DFT results

Compound, System, Method, Remark, Log10 of the rate constant in s⁻¹ (200 °C), Log10 of the rate constant in s⁻¹ (300 °C), Log10 of the rate constant in s⁻¹ (400 °C)
outward hopping of atomic fluorine at the Si-terminated C54-type TiSi₂(111) surface, "axes a < b < c, the most weakly bound atom of an adsorbed layer of 4.4 F atoms/nm² (3 per cell), with the others left on the surface, from its most stable site 2.15 to 4.3 Å deep to that up to 2.15 Å deep", RPBE + harmonic transition-state theory on rescaled rev-vdW-DF2 geometries and vibrations, not checked against measurements; the clean surface is partly reconstructed; a lower route may have been missed, 9.4, 10.0, 10.5